Simulation summary

* Al2Mg2S5 (P-3m1), at a temperature of 300 K: r2SCAN+rVV10 median heat-carrier speed in the most thermally conductive direction 2.8 km s⁻¹, median lifetime of heat-carrying phonons along the direction of highest thermal conductivity 8.5 ps
* YWN3 (P21/m), at 600 K: r2SCAN meta-GGA median heat-carrier speed in the most thermally conductive direction 2.5 km s⁻¹, median lifetime of heat-carrying phonons along the direction of highest thermal conductivity 3.5 ps
* orthorhombic germanium selenide, at a temperature of 600 K: r2SCAN+rVV10 median heat-carrier speed in the least thermally conductive direction 1.2 km s⁻¹, median τph (heat carriers, lowest-κ direction) 11 ps
* ScHBrCl (P6_3mc), at a temperature of 300 K: r2SCAN+rVV10 median heat-carrier speed in the least thermally conductive direction 1.8 km s⁻¹, median τph (heat carriers, lowest-κ direction) 25 ps
* Hg2MgS3 (Imm2), at a temperature of 300 K: r2SCAN+rVV10 median heat-carrier speed in the most thermally conductive direction 2.9 km s⁻¹, median lifetime of heat-carrying phonons along the direction of highest thermal conductivity 2.0 ps
* AgFeC2O6 (R-3), at a temperature of 300 K: r2SCAN+U median heat-carrier speed in the least thermally conductive direction 1.7 km s⁻¹, median τph (heat carriers, lowest-κ direction) 11 ps
* ordered Sc2Se2.5S0.5 (C2/m), at a temperature of 600 K: r2SCAN meta-GGA median heat-carrier speed in the most thermally conductive direction 1.7 km s⁻¹, median lifetime of heat-carrying phonons along the direction of highest thermal conductivity 4.9 ps
* MnNiS4 (C2/m), at a temperature of 600 K: r2SCAN+rVV10 median heat-carrier speed in the least thermally conductive direction 0.89 km s⁻¹, median τph (heat carriers, lowest-κ direction) 17 ps
* SrCu2O3 (Cmmm), at 600 K: r2SCAN meta-GGA median heat-carrier speed in the most thermally conductive direction 2.8 km s⁻¹, median lifetime of heat-carrying phonons along the direction of highest thermal conductivity 2.0 ps
* Sm3SbO3 (C2/m), at a temperature of 300 K: r2SCAN meta-GGA median heat-carrier speed in the least thermally conductive direction 1.4 km s⁻¹, median τph (heat carriers, lowest-κ direction) 11 ps
* SrSiB2O6 (R-3), at a temperature of 600 K: r2SCAN meta-GGA median heat-carrier speed in the most thermally conductive direction 3.2 km s⁻¹, median lifetime of heat-carrying phonons along the direction of highest thermal conductivity 1.8 ps
* ScPS4 (scandium thiophosphate) (P-1), at a temperature of 300 K: r2SCAN+rVV10 median heat-carrier speed in the least thermally conductive direction 1.5 km s⁻¹, median τph (heat carriers, lowest-κ direction) 24 ps
* Bi3ScS6 (P21/m), at 300 K: r2SCAN+rVV10 median heat-carrier speed in the most thermally conductive direction 1.2 km s⁻¹, median lifetime of heat-carrying phonons along the direction of highest thermal conductivity 2.7 ps
* Zr2La2O5Se2 (I4/mmm), at a temperature of 600 K: r2SCAN meta-GGA median heat-carrier speed in the least thermally conductive direction 1.9 km s⁻¹, median τph (heat carriers, lowest-κ direction) 15 ps
* MgPSeS2 (C2/m), at a temperature of 600 K: r2SCAN+rVV10 median heat-carrier speed in the most thermally conductive direction 2.7 km s⁻¹, median lifetime of heat-carrying phonons along the direction of highest thermal conductivity 8.4 ps
* SnGeS2 (Pmc21), at 300 K: r2SCAN+rVV10 median heat-carrier speed in the least thermally conductive direction 1.6 km s⁻¹, median τph (heat carriers, lowest-κ direction) 17 ps
* Ba3In2As4 (C2/m), at 300 K: r2SCAN+rVV10 median heat-carrier speed in the least thermally conductive direction 0.98 km s⁻¹, median τph (heat carriers, lowest-κ direction) 12 ps
* Ti (titanium) (P6/mmm), at a temperature of 300 K: r2SCAN meta-GGA median heat-carrier speed in the most thermally conductive direction 3.1 km s⁻¹, median lifetime of heat-carrying phonons along the direction of highest thermal conductivity 9.6 ps
* SnP2Se3S3 (R3), at a temperature of 600 K: r2SCAN+rVV10 median heat-carrier speed in the most thermally conductive direction 2.0 km s⁻¹, median lifetime of heat-carrying phonons along the direction of highest thermal conductivity 12 ps
* RuBiO4 (Pc), at a temperature of 300 K: r2SCAN meta-GGA median heat-carrier speed in the most thermally conductive direction 1.8 km s⁻¹, median lifetime of heat-carrying phonons along the direction of highest thermal conductivity 3.8 ps
* BiGeTe3 (C2/m), at a temperature of 300 K: r2SCAN+rVV10 median heat-carrier speed in the least thermally conductive direction 0.77 km s⁻¹, median τph (heat carriers, lowest-κ direction) 13 ps
* MgAl2S4 (magnesium thioaluminate) (R-3m), at a temperature of 300 K: r2SCAN+rVV10 median heat-carrier speed in the least thermally conductive direction 2.3 km s⁻¹, median τph (heat carriers, lowest-κ direction) 280 ps
* bulk Janus 3R-molybdenum sulfide selenide, at a temperature of 600 K: r2SCAN+rVV10 median heat-carrier speed in the least thermally conductive direction 1.5 km s⁻¹, median τph (heat carriers, lowest-κ direction) 55 ps
* PdTa2Se2S4 (C2/m), at a temperature of 300 K: r2SCAN+rVV10 median heat-carrier speed in the least thermally conductive direction 1.1 km s⁻¹, median τph (heat carriers, lowest-κ direction) 81 ps